- Rh(Me-amd)(CO)$_2$ + SiH$_4$ → RhH(Me-amd)(SiH$_3$)(CO)$_2$ (oxidative addition, gas phase), Me-amd: N,N'-dimethylacetamidinate: ωB97X-D3(BJ) silicon–hydrogen distance across the broken bond in the product 2.56 Å, BO_Mayer(Si–H) of the broken bond in the product 0.07, r(Rh–Si) for the bond formed in the product 2.33 Å, MBO of the newly formed Rh–Si bond in the product 0.83, r(Rh–H) for the bond formed in the product 1.56 Å, MBO of the newly formed Rh–H bond in the product 0.83
- interfacial Hf in the Cu(111)/N-TiN(111) coincidence interface (N-terminated TiN), 1 solute per 0.66 nm², 4:3 surface unit cell match, twist angle 30°, TiN strain -2.4% and -2.4%: RPBE (remark: not checked against measurements; an idealized interface, with no sites tried inside the TiN; the two sides sheared, so it depends on the coverage) ΔE$_{seg}$ for the most stable segregation site, bulk Cu substitutional reference (negative = attractive) -2.77 eV
- wurtzite-structure GaN with 16.7% of its cation sites occupied by La, (0001) film under -2% biaxial strain, one quasirandom Ga$_{40}$La$_8$N$_{48}$ supercell, lowest of the unconstrained polarization-reversal paths found, 48 f.u. reversed: r²SCAN (remark: not checked against measurements) activation barrier for ferroelectric switching 67.8 meV per formula unit
- rearranged fluorinated m-ZrO$_2$($\bar{1}$11) with surface F, after 2.3 O/nm² are each replaced by 2 F, reaction O(surface) + 2 HF(g) → 2 F(surface) + H2O(g), A = 1.33 nm² per surface cell: rev-vdW-DF2//r2SCAN+rVV10 (remark: not checked against measurements; a rebuilt layer, which a real surface needn't reach) average reaction energy from zero to this coverage -1.23 eV, average ΔE of reaction over the coverage range from 1.5 per nm² to the present coverage -1.34 eV
- silver cluster containing 6 atoms on alpha-cristobalite SiO$_2$(101), single silanol density 4.9 per nm², lowest-energy isomer identified, without surface reaction: rev-vdW-DF2 (remark: the same calculation in r2SCAN+rVV10 missed its lab check) energy per atom to break the cluster up completely into isolated adatoms on the surface 1.39 eV, E_(N−1) + E$_1$ − E$_N$ (adsorbed clusters and isolated adatom) 2.19 eV, energy per atom relative to the bulk metal 1.15 eV, mean adsorption energy per atom relative to free atoms (positive = exothermic) 1.62 eV, energy cost of dividing into two surface-bound clusters with 4 and 2 atoms 1.56 eV, energy cost of dividing into two surface-bound clusters with 3 and 3 atoms 2.59 eV
- diamond (carbon), $\mathrm{Pd_{i}}$, atoms exchanged with reservoirs of the pure elements: r2SCAN with HSE06 band edges (remark: a lower state may be missing; not converged with the cell's size; not checked against measurements) E$_{form}$ (E$_F$ at midgap) 21.85 eV, preferred defect charge q with the electron chemical potential at mid-gap 0.00 e
- Hf$_{0.5}$Zr$_{0.5}$O$_2$:Gd (Pca2₁, 6.25% cation-site substitution, 1.56% of O sites vacant for charge balance), biaxially strained (-3%) (111) film, one Hf$_{15}$Zr$_{15}$Gd$_2$O$_{63}$ special quasi-random supercell, monodomain state, direction 1 the long axis and direction 3 the polar axis, with P measured from fluorite: r²SCAN (remark: not checked against measurements) elastic stiffness coefficient c11 (Voigt notation) 403 GPa, elastic stiffness coefficient c22 (Voigt notation) 401 GPa, elastic stiffness coefficient c33 (Voigt notation) 396 GPa, elastic stiffness coefficient c23 (Voigt notation) 139 GPa, elastic stiffness coefficient c13 (Voigt notation) 145 GPa, elastic stiffness coefficient c12 (Voigt notation) 176 GPa
- the sublimation 1/2 Cu2(C10H19N2)2(s) → CuC10H19N2(g) (C10H19N2 has SMILES CC(C)(C)N=C1CCC(C)(C)[N-]1), molecular crystal, space group P21/c, 2 formula units per primitive cell: rev-vdW-DF2 (remark: this method missed its lab check on differences between like compounds; this functional's sublimation energies depend on the pseudopotentials) electronic energy change on sublimation (no vibrational terms) 309.2 kJ mol⁻¹, enthalpy of sublimation at 298 K 302.5 kJ mol⁻¹
- gas-phase reaction InF → In + F: a collision-limit estimate on PBE0-D3(BJ) (remark: not checked against measurements; spin-orbit coupling is treated only roughly) log10 of an upper bound on the high-pressure rate constant in s⁻¹ at 200 °C -41.0, log10 of an upper bound on the high-pressure rate constant in s⁻¹ at 300 °C -31.2, log10 of an upper bound on the high-pressure rate constant in s⁻¹ at 400 °C -24.3
- m-HfO$_2$($\bar{1}$11), clean before modification, with 6.9 O nm⁻² converted to 2 F each, A = 1.31 nm² per surface cell: rev-vdW-DF2//r2SCAN+rVV10 shift of the vacuum level from the unmodified surface, relative to the potential deep in the slab 2.43 eV
- gas-phase negative ion formation via e⁻ + CHCl$_2$Br → CCl$_2$Br + H⁻: ωB97M-V//ωB97X-D3(BJ) (remark: not checked against measurements) thermochemical threshold at 0 K 3.19 eV
- Σ7 (111) twist grain boundary in rock-salt MgO: r²SCAN (remark: not checked against measurements) separation energy 4.15 J m⁻²
- bare Cu(110), recoil ejection of Cu from the surface, kick along the outward normal to the Cu atom, which has 11 Cu-Cu bonds to the surface and lies 1.14 Å below the highest atom, 0.72 nm² cell at 0 K: r2SCAN+rVV10 on r2SCAN geometries (remark: the same calculation in r2SCAN missed its lab check on differences between elements' cohesive energies) energy to remove a neutral Cu atom to infinity without relaxation 5.25 eV
- (Mg, Hf)-codoped w-AlN with Mg on 4.17% and Hf on 4.17% of cation sites, 0 GPa, one Al$_{44}$Mg$_2$Hf$_2$N$_{48}$ quasirandom supercell, spatially uniform +P to −P switching through P6_3/mmc: r2SCAN+rVV10 average relative displacement of anions and cations on polarization reversal 1.163 Å, Z* of an anion averaged over its travel -2.98 e
- Os (space group P63/mmc), free-standing 0.71 nm thick (10-10) film, 6 atomic layers, both faces Os-terminated and cut 0.79 Å above the next layer, 300 K, current along [1-210], by projection on atomic spheres: r²SCAN (remark: magnetic here, unlike the bulk, perhaps spuriously; functionals differ widely on its moments) proportion of the total ballistic conductance G$_{bal}$ in atomic plane 1, counting from the top 20.9 %, proportion of the total ballistic conductance G$_{bal}$ in atomic plane 2, counting from the top 14.8 %, proportion of the total ballistic conductance G$_{bal}$ in atomic plane 3, counting from the top 14.3 %
- amorphous gallium-zinc oxide (1:2 Ga:Zn), O atom (bonded to 3 Zn; 2.76 Å from the defect) at an O vacancy holding two H (charge 0; as two H on metals; the missing O was bonded to 1 Ga and 3 Zn; nearest metals Zn at 1.6 Å, Ga at 1.9 Å, Zn at 1.9 Å, Zn at 3.0 Å and Zn at 3.2 Å): r²SCAN (remark: such values missed their lab check; a learned potential made the glass) C_Q (e²qQ/h) of ¹⁷O 4.79 MHz, asymmetry parameter η of the electric field gradient tensor 0.48